First-principles data

An O atom (bonded to 3 Ga; 3.91 Å from the defect) at an O vacancy (charge +2; the missing O was bonded to 1 In and 2 Ga; nearest metals In at 1.8 Å, Ga at 2.2 Å, Ga at 2.5 Å, In at 3.2 Å and Ga at 3.5 Å) in In-Ga-Zn oxide (amorphous, 1:4:1 metal atomic ratio) was studied in r²SCAN (remark: such values missed their lab check; a learned potential made the glass; includes a lasting rearrangement of the glass), where its quadrupole coupling C_Q of ¹⁷O equals 4.83 MHz and its field-gradient asymmetry η equals 0.57.
Within GGA-PBEsol, the band of the O-H stretch of weakly hydrogen-bonded OH bonded to two Al (the higher in wavenumber of 2 such; one mode per cell) at the reacting site before the step O-H* + O-SiMe2(NMe2)* → (O)2SiMe2* + HNMe2 (earlier: SiMe2(NMe2)2 binds at O-H and loses NMe2 as HNMe2) on hydroxylated (0001) surface of α-Al2O3 at a bridging OH coverage of 15.3 nm⁻² (1.4 nm² per periodic cell) (remark: such values missed their lab check in r2SCAN+rVV10) is found to have a harmonic wavenumber of 3751 cm-1.
Within GGA-PBEsol, a single Rh adatom at a close-packed step of Nb(110) is found to have an energy at the step's foot relative to the terrace of -0.677 eV.
Within rev-vdW-DF2, Cl adsorbed at the Ni termination of δ-Ni2Si(100) (b < a < c axis convention) in the presence of 15.3 pre-adsorbed Si per nm² (slab cell with a surface area of 1.05 nm²) is found to have a shortest bond from adsorbate Cl to surface Si of 2.14 Å.
Within transition-state theory on HSE06-D3(BJ)//r2SCAN+rVV10, the reaction Sb(CH3)3(g) → Sb(CH3)2* + CH3* (dissociative adsorption; Sb(CH3)2 goes to the Sb atom and CH3 to the In atom) at two bonded surface atoms (bare In and bare Sb) on bare InSb(110) surface (in-plane supercell area 1.80 nm²) (remark: r2SCAN+rVV10 missed its lab check on barriers) is found to have a log10 of the rate of crossing the barrier in s⁻¹ (from the gas at 1 Torr, per free site, 300 °C) of -6.1, a log10 of the rate of crossing the barrier in s⁻¹ (from the gas at 1 Torr, per free site, 400 °C) of -5.1, a log10 of the rate of crossing the barrier in s⁻¹ (from the gas at 1 Torr, per free site, 500 °C) of -4.4, a log10 of the rate constant of crossing the barrier in s⁻¹ (from the adsorbed state, 300 °C) of -4.5, a log10 of the rate constant of crossing the barrier in s⁻¹ (from the adsorbed state, 400 °C) of -2.0 and a log10 of the rate constant of crossing the barrier in s⁻¹ (from the adsorbed state, 500 °C) of -0.2.
gaseous Sn(CF3) (name: (trifluoromethyl)tin) was studied in binary-encounter-Bethe (BEB) theory on Hartree-Fock orbitals with an ωB97M-V threshold (remark: this method missed its lab check), where its peak total electron-impact ionization cross section equals 8.02 Å².
Within r²SCAN, an O atom (bonded to 4 In; 3.38 Å from the defect) at interstitial H (charge -1; as a hydroxyl; nearest metals In at 2.4 Å, Zn at 2.5 Å, Zn at 2.5 Å, In at 2.6 Å and Zn at 3.4 Å) in indium zinc oxide (amorphous, 1 In per 2 Zn) (remark: such values missed their lab check; a learned potential made the glass; it may ionize in a larger cell; metals trap two of the electrons, and in HSE06 such forms are almost never as stable as charge +1) is found to have a quadrupole coupling C_Q of ¹⁷O of 1.80 MHz and a field-gradient asymmetry η of 0.46.
Within r2SCAN on r2SCAN+rVV10 geometries, a surface O atom (bonded to H and Si, and to Ta of the adsorbate; donating an H bond to O; 0.1 Å above the adsorbate-free surface's top heavy atom) beside intact adsorbed TaI5 on (101)-oriented α-cristobalite SiO2 with a single-silanol surface concentration of 4.9 × 10¹⁴ cm⁻² (areal coverage of 0.61 per square nanometer) is found to have a Bader charge of O (ground state) of -1.49 e and a Bader charge of O (with the core hole, counting its charge) of -0.95 e.
Within r²SCAN, an additional nickel atom in the amorphous Al2SiO5 matrix (charge state q = +2, lowest-energy site per supercell, averaged over supercells) (remark: a learned potential made the glass) is found to have a Bader charge of Ni of 1.31 e and a net spin moment of 2 μB.
Within rev-vdW-DF2//r2SCAN+rVV10, the reaction O(surface) + F2(g) → 2 F(surface) + 1/2 O2(g) on fluorinated hexagonal La2O3(0001) model with F, restructured, after 5.0 O per nm² were each replaced by 2 F (1.20 nm² slab cell) (remark: not checked against measurements) is found to have a mean reaction energy (from zero up to this coverage) of -5.19 eV.
N_Al in wurtzite aluminium nitride (P63mc) (charge +1, Cs symmetry, atom: the defect's N, with 3 N as neighbours) was studied in HSE06 at r2SCAN's lattice, where its single-atom (Einstein) wavenumber (stiffest axis, with all other atoms held) equals 808 cm-1.
Within rev-vdW-DF2, an ordered monolayer of the carboxylic acid C8H8O2 (R-COOH → RCOO* + H*, R = benzyl, H* on a surface anion) on bare (111)-oriented Cu2O surface (3.23 molecules per square nanometre, with 1 in the computational cell) (remark: this kind of calculation missed its lab check; a non-stoichiometric surface may be more stable; protons moved, so the layer isn't quite the equation's product; includes a rearrangement of the surface) is found to have a monolayer thickness (from the uncoated surface's top atom to the molecules', not counting H) of 6.4 Å.